Computed values

regular Si-Si bond with added N near the interface of SiO2 on Si0.5Ge0.5(001) strained to Si, within Si0.5Ge0.5, 1.6 Å from interface no. 1 by TASK (remark: one site in one model; shallow levels aren't counted; the defect moves or rebonds away from this site; its rebonding leaves an atom further out short of a bond) → charge state with minimum formation energy at the Si0.5Ge0.5 VBM 1 e, thermodynamically stable charge state at E_F = E_CBM in Si0.5Ge0.5 -1 e
near-interface Si vacancy in a pseudomorphic Si0.5Ge0.5/Si(001) heterostructure, 3.4 Å deep in Si, measured from interface 1 by HSE06 (remark: one site in one model; shallow levels aren't counted; the defect moves or rebonds away from this site) → charge state with minimum formation energy at the Si0.5Ge0.5 VBM 0.00 e, thermodynamically stable charge state at E_F = E_CBM in Si0.5Ge0.5 -2 e